Computed values

At the TPSS level, cubic CaF$_2$ (Fm$\bar{3}$m, no. 225) ((001) biaxial strain, ε = -0.5%) shows a conduction-band effective mass of 0.56 mₑ.
At the GGA-PBEsol level, trigonal SnSi$_3$ (P3m1, no. 156) ((0001) biaxial strain, ε = -1.6%) shows an arithmetic mean of the Voigt and Reuss shear moduli of 39.88 GPa, an E$_{VRH}$ of 102.9 GPa, an elastic stiffness coefficient c$_{11}$ of 135.8 GPa, an elastic stiffness coefficient c$_{12}$ of 64.24 GPa, an elastic stiffness coefficient c$_{13}$ of 40.09 GPa and an elastic stiffness coefficient c$_{33}$ of 174.8 GPa.
According to GGA-PBEsol, Sr2Si (Pnma) (remark: without LO-TO splitting) has a highest-frequency Γ mode without LO–TO splitting of 231 1/cm.
At the r²SCAN level, trigonal Hf$_2$ZrC$_3$ (P$\bar{3}$m1, no. 164) shows a ΔH$_f$ of -1.11 eV atom⁻¹.